First-principles data

Si diffusion along the Σ13 (510)[001] symmetric tilt grain boundary in fcc Al was studied in DFT-r2SCAN (remark: this method missed its lab check), where its migration barrier of the pair of substitutional Si and a vacancy on Al sites (along [001]) equals 0.51 eV and its migration barrier of the pair of substitutional Si and a vacancy on Al sites (along [1-50]) equals 1.27 eV.